Simulation summary

Q: What does r²SCAN give for Ca3Mg4Ga4 in Immm?
A: The volume-specific absorption cross-section σ_abs/V of a small sphere in H₂O (400–700 nm) is 15 μm²/μm³ and the volume-specific absorption cross-section σ_abs/V of a small sphere in H₂O (700–1350 nm) is 6.7 μm²/μm³.

Q: What does r²SCAN give for La2Au4Ga3Sb in P-4m2?
A: The volume-specific absorption cross-section σ_abs/V of a small sphere in H₂O (400–700 nm) is 18 μm²/μm³ and the volume-specific absorption cross-section σ_abs/V of a small sphere in H₂O (700–1350 nm) is 6.3 μm²/μm³.